First-principles data

Q: What does r2SCAN meta-GGA give for Al4SiO8(010) surface in C2/m (terminated by Al4SiO8 over Al4SiO8, from the bulk band edges)?
A: The ionization potential is 6.63 eV.

Q: What does r2SCAN meta-GGA give for thiospinel CoRh2S4(100) surface in Fd-3m (terminated by 2 S over 2 Rh, from the bulk band edges)?
A: The ionization potential is 5.79 eV.

Q: What does r2SCAN meta-GGA give for Sr3Cu2O5(112) surface in Immm (terminated by Cu over O, from the bulk band edges)?
A: The ionization potential is 4.77 eV.

Q: What does r2SCAN+U+rVV10 give for Sr2FeO3Br(001) surface in P4/nmm (terminated by Br over Sr, from the bulk band edges)?
A: The ionization potential is 6.62 eV.

Q: What does HSE06 hybrid DFT give for the (11-20) surface of Ca2YSbO6 in R-3 (ending in O over O and O, from the bulk band edges)?
A: The ionization potential is 7.06 eV.

Q: What does r2SCAN meta-GGA give for the (110) surface of Cu2CdSiTeS3 in Cm (ending in half a plane of Cd over Te, from the bulk band edges)?
A: The ionization potential is 4.59 eV.

Task: estimate the HSE06 hybrid DFT result for rubidium tetraperoxotantalate(110) surface in I-42m (terminated by a half layer of Rb over O, from the bulk band edges).
Answer: ionization potential 4.99 eV

Q: What does HSE06 hybrid DFT give for ordered Mg0.2Cd0.8Te(11-20) surface in R3m (terminated by MgCd4Te5 over MgCd4Te5, from the bulk band edges)?
A: The ionization potential is 5.81 eV.

Q: What does HSE06 hybrid DFT give for Cs2Al2As2O7(110) surface in Imm2 (terminated by a half layer of CsO2 over As, from the bulk band edges)?
A: The ionization potential is 6.19 eV.

Task: estimate the r2SCAN meta-GGA result for Sr2ZrO4(010) surface in Pbam (terminated by SrO over O, from the bulk band edges).
Answer: ionization potential 4.42 eV

Q: What does HSE06 hybrid DFT give for 2H delafossite copper(I) ferrite(10-10) surface (terminated by CuO2 over 2 Fe, from the bulk band edges)?
A: The ionization potential is 5.91 eV.

Q: What does r2SCAN meta-GGA give for Y6TeO12(0001) surface in R-3 (terminated by 3 O over 3 O and 3 Y, from the bulk band edges)?
A: The ionization potential is 6.51 eV.

Task: estimate the HSE06 hybrid DFT result for the (10-10) surface of CsMnI3 in P63/mmc (ending in CsI over 2 I, from the bulk band edges).
Answer: ionization potential 5.65 eV

Task: estimate the r2SCAN meta-GGA result for Ag2CuAsS4(110) surface in I-4 (terminated by S over AgCu, from the bulk band edges).
Answer: ionization potential 6.15 eV

Q: What does r2SCAN meta-GGA give for the (101) surface of KNaNdNbO5 in P4/nmm (ending in half a plane of Na over half a plane of Na and 2 O, from the bulk band edges) (remark: 4f levels left out)?
A: The ionization potential is 4.45 eV.

Task: estimate the r2SCAN meta-GGA result for the (111) face of AgBiFe2O6(O2) in P1 (terminated by O over FeO, from the bulk band edges).
Answer: ionization potential 6.21 eV

Q: What does HSE06 hybrid DFT give for Mg2InTaO6(11-20) surface in R3 (terminated by O over 2 O, from the bulk band edges)?
A: The ionization potential is 7.98 eV.

Q: What does r2SCAN+rVV10 give for Cs3HgCl5(001) surface in Pnma (terminated by Cl over Cl and 2 Cs, from the bulk band edges)?
A: The ionization potential is 7.12 eV.

Task: estimate the r2SCAN meta-GGA result for barium hexatitanate(111) surface in P-1 (terminated by O over 2 O and Ti, from the bulk band edges).
Answer: ionization potential 7.12 eV

Q: What does r2SCAN meta-GGA give for the (110) surface of Cd3ZnO4 in Pmn21 (ending in ZnO over CdO, from the bulk band edges)?
A: The ionization potential is 6.06 eV.

Task: estimate the r2SCAN meta-GGA result for the (01-12) surface of ternary skutterudite Rh2Ge3Se3 in R-3 (ending in 2 Ge over 2 Se, from the bulk band edges).
Answer: ionization potential 4.73 eV

Task: estimate the r2SCAN meta-GGA result for aluminium trifluoride(001) surface in Cmcm (terminated by a half layer of F over F and Al, from the bulk band edges).
Answer: ionization potential 12.08 eV

Task: estimate the r2SCAN+rVV10 result for cesium tetrathiotungstate(100) surface in Pnma (terminated by CsS2 over S, a half layer of W and CsS, from the bulk band edges).
Answer: ionization potential 5.87 eV

Task: estimate the r2SCAN+rVV10 result for CuIn2AsTe2(001) surface in I-4m2 (terminated by a half layer of Cu over Te, from the bulk band edges).
Answer: ionization potential 4.73 eV

Q: What does r2SCAN meta-GGA give for calcium metatantalate(100) surface in Pm-3 (terminated by a half layer of CaO2 over O, from the bulk band edges)?
A: The ionization potential is 7.16 eV.

Task: estimate the HSE06 hybrid DFT result for perovskite strontium tantalum oxynitride(101) surface (terminated by a half layer of SrN over O, from the bulk band edges).
Answer: ionization potential 5.54 eV

Q: What does HSE06 hybrid DFT give for MnSb2F12(010) surface in P-1 (terminated by a half layer of F over Sb, a half layer of F and Mn, from the bulk band edges)?
A: The ionization potential is 10.44 eV.

Q: What does r2SCAN+U give for IrV3O9(001) surface in C2/c (terminated by a half layer of IrO over O, from the bulk band edges)?
A: The ionization potential is 6.56 eV.

Task: estimate the r2SCAN+rVV10 result for the (001) surface of AsSe2 in C2/m (ending in Se over AsSe, from the bulk band edges).
Answer: ionization potential 4.92 eV

Q: What does r2SCAN meta-GGA give for Zn3Mn3O8(11-1) surface in C2/m (terminated by a half layer of Zn over 2 O, from the bulk band edges)?
A: The ionization potential is 4.55 eV.

Q: What does HSE06 hybrid DFT give for spinel manganous ferrite(100) surface (terminated by a half layer of Mn over 2 O, from the bulk band edges)?
A: The ionization potential is 5.44 eV.

Task: estimate the r2SCAN meta-GGA result for the (100) surface of GeO2 in Pna21 (ending in O over Ge, O and O, from the bulk band edges).
Answer: ionization potential 8.44 eV